Simulation summary

GaP (gallium phosphide), zirconium replacing gallium (Zr_Ga), charge -1, spin 1, about Td symmetry, nucleus: P with 4 Ga at 2.35 to 2.36 Å, 5.98 Å from the atom with the most spin, mean of 12 alike; r²SCAN on HSE06 geometries (remark: the isotropic part lacks core polarization); isotropic component of the phosphorus-31 hyperfine tensor 7.88 MHz; ³¹P anisotropic hyperfine coupling constant b (A∥ = a + 2b) 0.83 MHz
InP (indium phosphide), gallium replacing phosphorus (Ga_P), charge -1, spin 1/2, about C1 symmetry, nucleus: P with 4 In at 2.56 to 2.58 Å, 4.21 Å from the atom with the most spin; PBEsol on HSE06 geometries (remark: the isotropic part lacks core polarization; in a test radical the isotropic part was over 25% off the all-electron value); isotropic component of the phosphorus-31 hyperfine tensor 72.3 MHz; ³¹P anisotropic hyperfine coupling constant b (A∥ = a + 2b) 21.6 MHz